DFT results

InP (indium(III) phosphide), Ti_In, defect charge of +1; r2SCAN; Ti–P interatomic distance (4 closest P neighbours): 2.42 Å; stretching force constant between titanium and each of its 4 nearest phosphorus atoms: 6.7 eV/Å²